Relaxed structures from a DFT study of interstitial Ga near the interface of amorphous HfO2 on amorphous InGaZn4O7

They can include metastable forms and reference structures, such as a clean host or a free molecule. Learned potentials proposed many of the starting structures, and made any amorphous part.

A periodic cell (Ga12Hf40In11O157Zn44, charge +2, net moment 1 μB), relaxed in HSE06:
264
Lattice="11 0 0 0 11 0 0 0 26.5684" pbc="T T T"
Ga 10.06 0.965 0.13
O 4.429 8.641 0.069
O 10.994 6.978 0.497
O 3.014 6.473 0.598
In 1.571 2.539 0.88
O 6.778 8.996 0.891
O 9.684 9.173 0.976
Zn 7.244 7.12 1.06
O 6.154 5.53 1.281
Zn 5.88 1.823 1.436
Zn 2.975 8.335 1.387
O 1.954 9.932 1.403
O 5.143 0.003 1.478
O 1.397 4.5 1.477
In 8.037 10.485 1.578
O 10.668 1.863 1.746
Zn 4.394 5.936 1.944
Zn 0.217 9.794 1.987
Zn 9.996 7.351 2.076
Zn 3.339 0.086 2.195
O 7.738 1.455 2.302
O 5.25 3.288 2.533
Zn 5.543 9.212 2.459
O 2.515 1.822 2.572
O 8.781 4.189 2.738
Zn 6.796 4.402 2.747
Ga 9.194 2.44 2.777
O 4.314 7.801 2.802
O 8.282 7.189 2.863
Zn 1.46 5.212 3.236
O 3.434 5.479 3.64
O 0.043 6.513 3.639
O 7.053 9.978 3.557
Zn 0.932 1.925 3.788
In 3.692 3.243 3.805
O 10.525 9.342 3.771
O 3.994 10.54 4.003
In 8.905 5.673 4.253
Zn 5.771 0.241 4.405
O 10.005 1.896 4.418
O 1.7 3.598 4.459
Ga 3.72 7.145 4.498
Zn 7.988 8.607 4.462
O 2.224 8.344 4.569
O 6.956 4.88 4.669
Ga 0.419 7.972 4.723
Zn 10.135 10.963 4.782
O 4.983 2.075 5.042
O 1.296 0.335 5.119
Ga 2.739 10.042 5.192
Zn 6.336 3.343 5.575
O 8.213 7.196 5.706
O 5.065 7.434 5.687
O 9.98 4.95 5.902
Zn 0.982 4.698 5.981
Zn 9.557 3.039 6.149
O 8.882 10.386 6.087
Zn 6.441 6.123 6.194
O 2.256 6.057 6.425
O 6.01 10.854 6.371
O 0.003 7.953 6.493
Ga 1.192 1.346 6.692
O 7.777 2.389 6.697
Zn 4.665 1.293 6.791
Zn 5.335 9.001 6.807
Ga 7.683 0.491 6.946
O 0.432 2.98 6.933
O 5.298 4.498 6.943
O 3.323 9.555 6.888
O 2.849 1.148 7.441
In 9.425 6.594 7.362
Zn 10.191 9.565 7.376
Zn 3.636 5.271 7.543
Zn 1.906 7.582 7.631
O 0.07 0.31 7.71
O 7.577 5.541 7.998
O 6.328 8.342 8.386
O 5.245 2.01 8.512
In 6.518 3.685 8.495
Ga 2.659 10.442 8.486
O 7.7 0.25 8.748
O 10.656 5.575 8.736
O 9.389 8.381 8.744
Zn 0.622 3.887 8.754
O 1.414 9.084 8.79
O 3.48 6.89 8.913
O 2.583 4.125 8.95
Zn 3.307 2.336 9.233
Ga 0.229 0.912 9.456
Zn 4.625 8.345 9.514
Zn 5.735 0.528 9.637
O 4.18 10.24 9.613
In 6.726 6.463 9.659
O 2.025 0.743 9.838
O 10.674 2.58 9.828
In 7.706 9.342 9.809
O 5.347 4.889 10.063
In 10.939 8.937 10.312
Zn 8.262 1.355 10.428
O 7.36 3.119 10.421
O 10.1 10.855 10.382
In 3.295 5.496 10.488
Ga 10.273 5.922 10.477
O 8.426 6.111 10.889
O 6.056 7.991 10.893
O 4.073 2.067 11.047
O 0.536 7.118 11.051
O 6.914 10.975 11.092
Zn 5.57 3.322 11.395
O 8.935 8.849 11.486
In 3.317 10.975 11.546
Zn 8.427 4.263 11.649
O 10.425 4.553 11.719
Zn 10.77 2.624 11.789
O 1.584 9.793 11.921
O 2.296 4.586 12.101
O 3.708 6.895 12.103
Zn 2.054 7.948 12.169
Zn 9.402 10.612 12.237
O 9.082 1.596 12.289
Zn 2.758 2.663 12.425
Zn 8.288 7.384 12.559
Ga 5.152 7.95 12.608
O 4.7 9.74 12.591
Zn 6.364 10.777 12.938
O 1.024 1.833 12.995
Zn 0.561 5.439 13.083
O 5.146 4.002 13.178
O 6.534 7.018 13.438
O 3.717 0.949 13.46
O 8.184 4.097 13.573
Zn 3.497 5.122 13.616
Zn 1.03 10.871 13.699
O 6.541 1.609 13.773
O 1.378 7.123 13.775
Ga 8.268 2.266 13.853
O 9.544 6.66 13.887
O 10.197 9.978 13.873
Zn 6.49 5.074 13.993
Zn 10.736 8.127 14.319
O 7.163 9.583 14.279
O 2.968 3.207 14.435
Zn 4.066 10.269 14.612
Hf 4.816 2.231 14.678
O 10.939 4.269 14.651
O 4.509 8.211 14.722
O 2.172 9.739 14.893
Hf 1.147 2.699 14.998
O 9.294 1.522 15.179
Hf 9.286 5.26 15.351
O 3.112 5.771 15.425
Hf 2.562 7.722 15.408
Hf 8.732 10.33 15.365
Hf 6.503 7.837 15.523
O 0.966 0.876 15.631
O 7.275 5.893 15.625
O 4.769 0.689 16.021
O 5.139 3.777 16.026
O 8.463 8.348 16.108
O 0.635 7.952 16.152
O 8.212 3.769 16.252
O 7.533 0.461 16.55
O 10.238 10.005 16.613
O 1.842 3.316 16.833
Hf 1.297 10.278 16.864
O 5.381 6.554 17.012
O 5.862 9.092 17.005
Hf 3.409 4.626 17.077
O 9.821 6.026 17.146
Hf 8.744 2.059 17.208
O 2.885 8.758 17.187
Hf 6.603 4.71 17.366
Hf 10.075 8.044 17.433
Hf 5.846 0.05 17.655
O 1.943 0.674 18.108
O 10.259 3.496 18.074
Hf 4.459 7.92 18.169
O 10.153 1.025 18.303
O 7.253 2.843 18.323
O 2.978 6.193 18.291
Hf 0.921 2.29 18.516
O 4.886 4.233 18.481
O 0.301 9.393 18.643
O 7.687 5.82 18.767
O 8.753 8.656 18.913
O 7.494 0.249 19.007
O 4.716 9.869 18.964
O 5.104 1.47 19.221
Hf 9.561 5.075 19.181
O 2.32 3.757 19.26
O 0.339 6.849 19.366
Hf 9.37 10.59 19.559
O 5.65 7.409 19.795
Hf 1.887 5.662 20.049
Hf 4.194 3.201 20.065
Hf 7.677 7.619 20.233
Hf 7.201 1.952 20.272
Hf 1.06 8.726 20.337
O 8.625 3.625 20.39
O 0.625 1.975 20.535
O 2.791 7.576 20.559
O 2.409 10.25 20.632
Hf 4.364 10.946 20.562
O 10.943 4.639 20.74
O 8.977 1.103 20.836
O 9.032 6.385 20.903
O 5.909 3.376 21.105
O 3.648 5.047 21.117
O 10.885 10.323 21.062
O 3.327 1.63 21.183
O 8.374 9.485 21.305
O 6.178 0.484 21.428
Hf 9.992 2.707 21.556
Hf 4.708 7.371 21.603
Hf 1.572 0.68 21.82
O 4.761 9.407 21.878
O 6.747 7.897 22.117
O 10.972 7.97 22.063
O 1.458 5.949 22.265
Hf 10.286 5.869 22.397
Hf 6.677 9.957 22.627
O 7.901 2.512 22.693
O 5.673 5.847 22.658
Hf 6.602 4.082 22.91
Hf 9.921 9.846 22.87
O 10.863 1.221 22.971
O 1.921 3.38 23.008
Hf 3.174 4.811 23.091
O 1.501 9.752 23.09
O 10.347 3.9 23.22
O 3.578 7.27 23.314
O 8.298 5.491 23.371
Hf 1.554 7.691 23.442
O 8.299 10.889 23.535
O 4.713 3.485 23.636
O 2.32 1.027 23.802
O 8.858 8.272 23.802
Hf 7.136 7.067 24.085
O 5.737 0.626 24.241
Hf 0.699 2.585 24.371
O 0.001 6.712 24.441
O 6.1 8.895 24.459
Hf 7.634 1.491 24.563
Hf 4.06 1.905 24.825
O 2.519 5.698 24.817
O 7.255 3.596 24.935
Zn 9.166 4.17 24.877
O 10.701 9.757 24.874
Hf 1.801 10.436 25.046
O 5.624 6.133 25.24
O 9.477 1.986 25.302
O 2.156 8.424 25.258
Hf 3.947 7.188 25.423
O 2.458 2.959 25.635
Hf 9.874 8.048 25.634
O 3.658 0.042 25.722
O 0.003 4.067 25.72
O 8.21 6.954 25.909
O 0.811 0.998 26.033
Hf 5.58 10.206 26.026
Zn 5.947 4.393 26.219
O 7.331 0.36 26.282
O 5.177 2.579 26.326
Hf 1.181 5.567 26.354

A periodic cell (Ga12Hf40In11O157Zn44, charge +1), relaxed in HSE06:
264
Lattice="11 0 0 0 11 0 0 0 26.5684" pbc="T T T"
O 4.546 8.661 0.058
O 9.89 9.858 0.393
O 2.978 6.499 0.631
O 10.924 7.187 0.577
In 1.177 2.579 0.855
O 6.889 9.174 0.995
Zn 7.265 7.227 1.094
O 1.967 9.969 1.236
O 6.172 5.622 1.267
O 5.11 0.106 1.437
O 10.269 1.759 1.439
Zn 2.982 8.374 1.353
Zn 5.748 1.974 1.496
O 1.232 4.566 1.461
Zn 4.347 5.803 1.949
Zn 0.197 9.95 1.864
In 8.052 10.586 2.038
Zn 3.249 0.191 2.079
Zn 10.13 7.447 2.298
Zn 5.411 9.292 2.421
O 7.383 1.642 2.546
O 2.277 1.849 2.498
O 5.004 3.54 2.452
Ga 9.041 2.433 2.701
O 8.733 4.219 2.659
Zn 6.744 4.42 2.713
O 4.304 7.776 2.735
O 8.31 7.221 2.858
Zn 1.429 5.161 3.248
O 10.696 9.083 3.544
O 3.358 5.503 3.688
O 6.74 9.865 3.746
In 3.554 3.229 3.8
O 0.024 6.377 3.776
Zn 0.852 1.83 3.88
O 3.891 10.576 3.882
In 8.895 5.612 4.238
Zn 9.565 10.822 4.217
O 9.935 1.937 4.307
Zn 5.627 0.299 4.43
Ga 3.777 7.174 4.434
Zn 7.66 8.394 4.422
O 1.619 3.558 4.491
O 6.913 4.865 4.634
O 2.281 8.302 4.658
Ga 0.488 7.896 4.755
O 4.876 2.107 5.027
O 1.333 0.327 5.13
Ga 2.727 10.058 5.163
Zn 6.273 3.339 5.542
O 5.12 7.461 5.63
O 8.165 7.125 5.707
O 9.898 4.898 5.939
Zn 0.886 4.639 5.997
O 8.915 10.535 6.007
Zn 9.511 2.962 6.059
Zn 6.415 6.086 6.21
O 5.965 10.911 6.395
O 10.968 7.944 6.495
O 2.131 5.96 6.558
Ga 1.142 1.279 6.694
O 7.706 2.423 6.7
Zn 4.599 1.312 6.81
Zn 5.328 9.03 6.789
Ga 7.657 0.519 6.911
O 0.341 2.896 6.945
O 5.28 4.498 6.949
O 3.377 9.661 6.861
Zn 10.118 9.594 7.234
In 9.406 6.569 7.353
O 2.804 1.2 7.494
Zn 3.596 5.208 7.558
Zn 1.82 7.47 7.723
O 0.165 0.18 7.783
O 7.566 5.525 8.021
O 6.317 8.34 8.366
O 5.233 2.019 8.525
In 6.542 3.656 8.474
Ga 2.653 10.436 8.478
O 7.715 0.248 8.717
Zn 0.593 3.86 8.732
O 10.658 5.579 8.744
O 9.376 8.407 8.687
O 3.509 6.843 8.924
O 1.514 8.999 8.858
O 2.551 4.098 8.995
Zn 3.29 2.317 9.254
Ga 0.251 0.886 9.484
Zn 4.608 8.339 9.485
Zn 5.747 0.514 9.601
O 4.192 10.237 9.606
In 6.704 6.442 9.666
O 10.661 2.549 9.831
In 7.694 9.334 9.776
O 2.037 0.71 9.883
O 5.351 4.858 10.081
In 10.908 8.911 10.231
Zn 8.283 1.337 10.414
O 7.374 3.098 10.418
O 10.11 10.834 10.4
In 3.31 5.473 10.503
Ga 10.268 5.906 10.486
O 8.42 6.093 10.892
O 6.042 7.979 10.877
O 4.077 2.06 11.067
O 0.504 7.129 11.066
O 6.92 10.969 11.069
Zn 5.583 3.3 11.394
O 8.916 8.831 11.457
In 3.339 10.961 11.549
Zn 8.427 4.244 11.645
O 10.429 4.539 11.724
Zn 10.768 2.608 11.789
O 1.612 9.799 11.963
O 2.299 4.586 12.121
O 3.705 6.888 12.117
Zn 2.042 7.946 12.164
Zn 9.411 10.577 12.233
O 9.088 1.574 12.295
Zn 2.765 2.657 12.424
Zn 8.295 7.373 12.548
Ga 5.158 7.94 12.593
O 4.724 9.732 12.598
Zn 6.385 10.775 12.922
O 1.035 1.833 12.988
Zn 0.58 5.429 13.082
O 5.162 3.998 13.184
O 6.54 7.02 13.436
O 3.741 0.935 13.479
O 8.196 4.09 13.575
Zn 3.509 5.118 13.629
Zn 1.054 10.852 13.686
O 6.554 1.603 13.773
O 1.393 7.115 13.787
Ga 8.281 2.258 13.853
O 9.55 6.659 13.885
O 10.206 9.966 13.875
Zn 6.504 5.074 13.992
Zn 10.75 8.118 14.318
O 7.179 9.592 14.279
O 2.982 3.199 14.428
O 10.95 4.266 14.65
Zn 4.088 10.263 14.617
Hf 4.83 2.23 14.681
O 4.521 8.208 14.739
O 2.197 9.732 14.909
Hf 1.155 2.689 14.983
O 9.31 1.531 15.188
Hf 9.299 5.258 15.347
O 3.132 5.764 15.442
Hf 2.582 7.715 15.423
Hf 8.748 10.339 15.364
Hf 6.518 7.845 15.523
O 0.974 0.863 15.604
O 7.29 5.896 15.621
O 4.79 0.701 16.038
O 5.153 3.777 16.042
O 8.48 8.354 16.106
O 0.649 7.968 16.156
O 8.225 3.774 16.258
O 7.551 0.474 16.553
O 10.242 10.016 16.623
O 1.858 3.308 16.812
Hf 1.312 10.278 16.851
O 5.422 6.574 17.028
O 5.882 9.11 16.999
Hf 3.424 4.612 17.096
O 9.84 6.033 17.137
Hf 8.755 2.073 17.227
O 2.905 8.76 17.204
Hf 6.624 4.723 17.378
Hf 10.088 8.051 17.435
Hf 5.873 0.069 17.66
O 1.973 0.684 18.067
O 10.293 3.512 18.068
Hf 4.488 7.933 18.181
O 10.189 1.044 18.295
O 7.283 2.877 18.349
O 3.001 6.202 18.282
Hf 0.958 2.296 18.499
O 4.918 4.255 18.494
O 0.314 9.405 18.636
O 7.724 5.838 18.78
O 8.763 8.665 18.91
O 7.543 0.303 19.009
O 4.786 9.872 18.981
O 5.133 1.484 19.228
O 2.369 3.779 19.212
Hf 9.608 5.091 19.18
O 0.369 6.869 19.351
Hf 9.406 10.607 19.534
O 5.667 7.407 19.814
Hf 1.922 5.679 20.04
Hf 4.223 3.222 20.082
Hf 7.696 7.613 20.233
Hf 7.254 1.984 20.32
Hf 1.117 8.752 20.319
O 8.702 3.63 20.38
O 0.713 1.988 20.515
O 2.842 7.587 20.532
O 2.454 10.292 20.539
Hf 4.412 10.967 20.563
O 0.013 4.665 20.725
O 9.04 1.11 20.85
O 9.075 6.4 20.916
O 10.948 10.344 21.034
O 5.94 3.425 21.101
O 3.631 5.033 21.133
O 3.385 1.648 21.213
O 8.379 9.502 21.267
O 6.211 0.52 21.462
Hf 10.096 2.722 21.526
Hf 4.715 7.407 21.626
Hf 1.656 0.669 21.842
O 4.792 9.436 21.893
O 6.767 7.925 22.123
O 0.013 8.038 22.053
O 1.467 6.02 22.299
Hf 10.33 5.892 22.415
O 7.868 2.547 22.648
O 5.689 5.879 22.626
Hf 6.704 9.969 22.647
Hf 9.891 9.885 22.762
O 10.916 1.207 22.909
Hf 6.582 4.13 22.929
O 1.902 3.409 23.042
O 1.899 9.774 23.032
Hf 3.135 4.84 23.122
O 10.357 3.927 23.184
O 8.321 5.535 23.402
O 3.58 7.261 23.35
Hf 1.555 7.807 23.474
O 8.324 10.927 23.517
O 4.706 3.517 23.663
O 2.341 1.081 23.829
O 8.861 8.323 23.766
Hf 7.172 7.117 24.097
O 5.829 0.677 24.385
Hf 0.687 2.53 24.398
Hf 7.677 1.576 24.513
O 0.012 6.734 24.505
O 6.195 8.976 24.482
O 10.938 9.585 24.518
Hf 4.048 1.965 24.913
O 7.29 3.64 24.933
Zn 9.209 4.197 24.856
O 2.535 5.651 24.899
O 9.578 2.015 25.11
Hf 1.911 10.461 25.07
O 5.649 6.167 25.208
O 2.201 8.412 25.317
Hf 3.949 7.181 25.459
Hf 9.887 8.184 25.601
O 3.75 0.053 25.712
O 2.395 2.842 25.741
O 0.024 4.107 25.724
O 0.683 0.885 25.936
O 8.207 7.116 25.928
Hf 5.72 10.258 26.1
Zn 6.008 4.473 26.226
O 5.2 2.69 26.35
O 7.726 0.505 26.351
Hf 1.105 5.705 26.365
Ga 9.786 0.711 26.451

A periodic cell (Ga12Hf40In11O157Zn44, charge +1), relaxed in HSE06:
264
Lattice="11 0 0 0 11 0 0 0 26.5684" pbc="T T T"
O 4.441 8.65 0.087
Ga 10.108 0.952 0.312
O 0.042 6.804 0.435
O 3.07 6.471 0.573
In 1.672 2.495 0.895
O 9.671 8.883 0.914
O 6.831 9.049 0.865
Zn 7.284 7.16 1.041
O 6.176 5.567 1.266
Zn 5.861 1.835 1.447
Zn 2.953 8.328 1.374
O 5.1 0.012 1.486
O 1.576 4.461 1.502
O 1.879 9.884 1.47
In 8.149 10.545 1.527
O 10.754 2.071 1.831
Zn 4.41 5.928 1.947
Zn 0.046 9.861 1.894
Zn 10.04 7.233 2.023
Zn 3.304 0.015 2.233
O 7.679 1.54 2.337
Zn 5.593 9.233 2.421
O 5.21 3.354 2.499
O 2.551 1.782 2.606
O 8.775 4.24 2.732
Zn 6.794 4.419 2.731
Ga 9.169 2.485 2.779
O 8.302 7.166 2.848
O 4.341 7.83 2.778
Zn 1.484 5.221 3.245
O 7.1 10.002 3.519
O 0.063 6.508 3.633
Zn 0.876 1.959 3.721
O 3.443 5.514 3.661
In 3.681 3.242 3.798
O 10.454 9.337 3.769
O 4.014 10.53 4.036
In 8.895 5.682 4.26
Zn 8.074 8.598 4.346
Zn 5.806 0.241 4.374
O 9.952 1.922 4.438
O 1.692 3.595 4.46
Ga 3.748 7.199 4.458
O 2.221 8.355 4.583
O 6.941 4.899 4.668
Ga 0.407 7.998 4.694
Zn 10.105 10.985 4.737
O 4.989 2.083 5.025
O 1.281 0.348 5.101
Ga 2.726 10.06 5.197
Zn 6.313 3.367 5.565
O 8.215 7.228 5.69
O 5.049 7.452 5.7
O 9.963 4.957 5.909
Zn 0.96 4.685 5.976
Zn 9.536 3.044 6.142
O 8.904 10.463 6.116
Zn 6.44 6.152 6.18
O 6.018 10.876 6.361
O 2.204 6.03 6.489
O 10.998 7.972 6.477
Ga 1.187 1.353 6.669
O 7.749 2.432 6.741
Zn 4.655 1.296 6.77
Zn 5.343 9.03 6.79
O 0.407 2.973 6.94
O 5.296 4.515 6.949
O 3.325 9.587 6.893
Ga 7.674 0.525 6.957
In 9.424 6.612 7.346
O 2.844 1.177 7.439
Zn 10.18 9.582 7.352
Zn 3.631 5.272 7.541
Zn 1.876 7.567 7.642
O 0.135 0.28 7.73
O 7.577 5.559 7.993
O 6.327 8.36 8.383
O 5.243 2.015 8.504
In 6.537 3.68 8.473
Ga 2.648 10.452 8.48
Zn 0.62 3.898 8.745
O 10.646 5.586 8.736
O 9.391 8.399 8.738
O 7.697 0.264 8.758
O 1.444 9.06 8.82
O 3.492 6.885 8.924
O 2.578 4.122 8.966
Zn 3.312 2.337 9.224
Ga 0.24 0.918 9.459
Zn 4.618 8.355 9.498
Zn 5.729 0.537 9.634
O 4.179 10.248 9.612
In 6.716 6.465 9.65
O 2.034 0.744 9.848
O 10.676 2.584 9.827
In 7.699 9.348 9.802
O 5.351 4.886 10.067
In 10.933 8.938 10.297
Zn 8.257 1.356 10.433
O 7.364 3.121 10.416
O 10.111 10.861 10.388
In 3.301 5.492 10.489
Ga 10.262 5.926 10.476
O 8.416 6.115 10.89
O 6.046 7.989 10.889
O 4.076 2.068 11.047
O 0.515 7.125 11.067
O 6.905 10.978 11.095
Zn 5.571 3.325 11.385
O 8.923 8.855 11.482
In 3.321 10.971 11.542
Zn 8.42 4.266 11.647
O 10.418 4.556 11.719
Zn 10.767 2.626 11.786
O 1.589 9.794 11.933
O 2.292 4.584 12.102
O 3.703 6.887 12.117
Zn 2.048 7.946 12.171
Zn 9.406 10.611 12.237
O 9.081 1.595 12.292
Zn 2.756 2.66 12.42
Zn 8.285 7.387 12.557
Ga 5.151 7.943 12.603
O 4.699 9.734 12.598
Zn 6.366 10.771 12.94
O 1.021 1.833 12.989
Zn 0.561 5.436 13.081
O 5.144 3.997 13.176
O 6.531 7.016 13.44
O 3.717 0.943 13.459
O 8.18 4.093 13.572
Zn 3.496 5.12 13.613
Zn 1.034 10.863 13.696
O 6.543 1.604 13.779
O 1.377 7.118 13.78
Ga 8.268 2.263 13.857
O 9.537 6.66 13.89
O 10.194 9.971 13.874
Zn 6.487 5.071 13.992
Zn 10.736 8.121 14.325
O 7.162 9.579 14.283
O 2.964 3.2 14.434
O 10.934 4.265 14.648
Zn 4.065 10.261 14.613
Hf 4.813 2.225 14.677
O 4.508 8.205 14.732
O 2.174 9.727 14.896
Hf 1.141 2.691 14.995
O 9.296 1.519 15.182
Hf 9.283 5.257 15.351
O 3.112 5.761 15.424
Hf 2.564 7.713 15.417
Hf 8.732 10.322 15.371
Hf 6.499 7.833 15.532
O 0.971 0.862 15.616
O 7.271 5.888 15.625
O 4.769 0.684 16.022
O 5.133 3.769 16.024
O 8.462 8.344 16.115
O 8.209 3.763 16.249
O 0.636 7.943 16.157
O 7.534 0.455 16.551
O 10.243 9.996 16.612
O 1.831 3.306 16.83
Hf 1.298 10.273 16.864
O 5.383 6.556 17.017
O 5.86 9.09 17.012
Hf 3.402 4.61 17.075
O 9.819 6.022 17.142
Hf 8.741 2.056 17.213
O 2.884 8.757 17.191
Hf 6.601 4.707 17.371
Hf 10.08 8.036 17.445
Hf 5.844 0.047 17.662
O 1.935 0.676 18.102
O 10.255 3.492 18.073
Hf 4.454 7.915 18.183
O 10.147 1.02 18.306
O 7.248 2.836 18.322
O 2.974 6.185 18.273
Hf 0.911 2.287 18.529
O 4.883 4.229 18.478
O 0.303 9.393 18.647
O 7.687 5.804 18.76
O 8.756 8.657 18.916
O 7.491 0.245 19.01
O 4.707 9.871 18.965
O 5.098 1.467 19.22
Hf 9.557 5.072 19.189
O 2.318 3.754 19.252
O 0.335 6.844 19.349
Hf 9.369 10.586 19.574
O 5.665 7.415 19.792
Hf 1.885 5.662 20.041
Hf 4.193 3.199 20.069
Hf 7.199 1.948 20.277
Hf 7.683 7.638 20.255
Hf 1.067 8.733 20.341
O 8.626 3.62 20.39
O 0.617 1.969 20.544
O 2.809 7.579 20.517
O 2.403 10.261 20.634
Hf 4.36 10.947 20.567
O 10.943 4.633 20.742
O 8.971 1.102 20.84
O 9.033 6.39 20.902
O 5.91 3.372 21.105
O 3.646 5.033 21.109
O 10.88 10.322 21.072
O 3.324 1.634 21.193
O 8.368 9.487 21.305
O 6.175 0.488 21.43
Hf 9.982 2.705 21.574
Hf 4.713 7.368 21.603
Hf 1.564 0.681 21.841
O 4.759 9.413 21.875
O 10.985 7.971 22.047
O 6.738 7.914 22.123
O 1.475 5.956 22.232
Hf 10.291 5.862 22.407
O 5.69 5.842 22.631
O 7.909 2.511 22.699
Hf 6.663 9.973 22.653
Hf 6.603 4.069 22.92
Hf 9.922 9.825 22.894
O 10.843 1.207 22.985
O 1.876 3.368 23.014
Hf 3.142 4.781 23.079
O 1.51 9.759 23.088
O 10.327 3.89 23.236
O 3.586 7.303 23.297
O 8.287 5.476 23.354
Hf 1.558 7.687 23.443
O 4.701 3.479 23.622
O 8.301 10.875 23.56
O 2.3 1.033 23.822
O 8.85 8.254 23.796
Hf 7.134 7.056 24.073
O 5.739 0.636 24.236
Hf 0.66 2.562 24.411
O 0.002 6.665 24.357
O 6.079 8.888 24.469
Hf 7.685 1.49 24.611
Hf 4.066 1.903 24.821
O 2.542 5.723 24.781
Zn 9.159 4.212 24.911
O 10.722 9.685 24.868
O 7.265 3.586 24.953
Hf 1.788 10.43 25.056
O 5.623 6.119 25.213
O 2.171 8.427 25.255
O 9.502 1.923 25.397
Hf 3.975 7.215 25.408
O 2.444 3.009 25.619
Hf 9.898 7.951 25.631
O 3.646 0.048 25.725
O 10.983 4.052 25.728
O 8.216 6.862 25.874
Hf 5.575 10.225 26.042
O 0.834 0.997 26.081
Zn 5.949 4.404 26.233
O 7.257 0.429 26.311
O 5.133 2.606 26.332
Hf 1.281 5.449 26.363
